DFT results

Within r2SCAN-L, tetragonal PtCu₂Ga in P4/mmm, No. 123 is found to have an electronic density of states near the Fermi level (within about 0.2 eV) of 0.419 states/eV per atom and an average vF of 6.492 10⁵ m/s.

WMn2Ga in Fm-3m was studied in OFR2, where its electronic density of states near the Fermi level (within about 0.2 eV) equals 0.690 states/eV per atom, its average vF equals 2.206 10⁵ m/s, its spin polarisation of the electronic states near the Fermi level equals -81.97 % and its maximum local spin moment equals 0.621 μB.

orthorhombic Mn₃Ga₂Al in Cmmm, No. 65 ([010]–[001] shear strain: +3%) was studied in HSE06, where its electronic density of states near the Fermi level (within about 0.2 eV) equals 0.352 states/eV per atom, its spin polarisation of the electronic states near the Fermi level equals -19.39 % and its maximum local spin moment equals 4.270 μB.

tetragonal TbOF in P4/nmm, No. 129 was studied in PBEsol, where its electronic density of states near the Fermi level (within about 0.2 eV) equals 2.243 states/eV per atom, its spin polarisation of the electronic states near the Fermi level equals -99.99 % and its maximum local spin moment equals 5.836 μB.

Within r2SCAN+D3(BJ), tetragonal Pt₂AuCu in P4/mmm, No. 123 is found to have an electronic density of states near the Fermi level (within about 0.2 eV) of 0.815 states/eV per atom and an average vF of 4.610 10⁵ m/s.

Within SOGGA11, ScZrS in P4/nmm is found to have an electronic density of states near the Fermi level (within about 0.2 eV) of 0.565 states/eV per atom.

Within WC, cubic ScNbRu₄ in F4̄3m, No. 216 is found to have an electronic density of states near the Fermi level (within about 0.2 eV) of 1.113 states/eV per atom.

Within HSE06, Hf3TiRh2 in P4mm (-1.5% biaxial strain in the (001) plane) is found to have an electronic density of states near the Fermi level (within about 0.2 eV) of 0.380 states/eV per atom, a strain energy of 6.901 meV/atom and a half-trace of the in-plane stress tensor (compression negative) of -4.119 GPa.

Within LDA, trigonal SrLaAu₂P₂ in P3̄m1, No. 164 is found to have an electronic density of states near the Fermi level (within about 0.2 eV) of 0.366 states/eV per atom.

orthorhombic AgSb in Amm2, No. 38 was studied in r2SCAN, where its electronic density of states near the Fermi level (within about 0.2 eV) equals 0.461 states/eV per atom.

Nb5Mo3 in P4/mmm (at 4.5 GPa) was studied in HSE06, where its electronic density of states near the Fermi level (within about 0.2 eV) equals 0.682 states/eV per atom.

Ti3Mo2Pt in P4/mmm (at 4 GPa) was studied in HISS, where its electronic density of states near the Fermi level (within about 0.2 eV) equals 0.797 states/eV per atom.

Zr2NbCo2 in Immm was studied in PBEsol, where its electronic density of states near the Fermi level (within about 0.2 eV) equals 0.913 states/eV per atom, its arithmetic mean of the Voigt and Reuss shear moduli equals 44.58 GPa, its E_Hill equals 122.8 GPa, its Poisson's ratio (Voigt–Reuss–Hill average) equals 0.377, its longitudinal wave speed cL in a polycrystal equals 5.329 km s⁻¹ and its shear sound speed (polycrystalline) equals 2.369 km s⁻¹.

Within TM, tetragonal Zr₂RuIn in P4/mmm, No. 123 (at 8 GPa) is found to have an electronic density of states near the Fermi level (within about 0.2 eV) of 0.763 states/eV per atom and an average vF of 2.877 10⁵ m/s.

Within WC, cubic IrPdCuGa in F4̄3m, No. 216 ((001) in-plane biaxial strain of +2%) is found to have an electronic density of states near the Fermi level (within about 0.2 eV) of 0.353 states/eV per atom and an average vF of 5.699 10⁵ m/s.

tetragonal ordered Ir₂Ge₀.₅Si₀.₅ in P4/mmm, No. 123 was studied in HSE06, where its electronic density of states near the Fermi level (within about 0.2 eV) equals 0.557 states/eV per atom.